{"compound": "4H-SiC", "system": "Y substitutional on Si (YSi), 4H polytype, charge 0, spin 1/2, on the quasi-cubic site of Si, about Cs symmetry, nucleus: Y with 5 C at 2.20 to 2.91 Å, part of the defect, 2.23 Å from the atom with the most spin", "method": "DD-PBE0 on HSE06 geometries", "integrated spin magnetization in the atom's Voronoi volume [electrons]": 0.086}
{"compound": "diamond cubic Si", "system": "Sc interstitial (Sc_i), charge +1, spin 1, about C3v symmetry, nucleus: Si with 4 Si at 2.34 to 2.45 Å and 1 Sc at 2.82 Å, 2.82 Å from the atom with the most spin, mean of 3 alike", "method": "DFT-HSE06", "remark": "the ground state is unsure", "integrated spin magnetization in the atom's Voronoi volume [electrons]": 0.105, "Ns↑ − Ns↓ in the atom's PAW sphere [electrons]": 0.001, "spin-up minus spin-down p occupation in the atom's PAW sphere [electrons]": 0.029, "d contribution to the site's PAW-sphere spin magnetisation [electrons]": 0.002}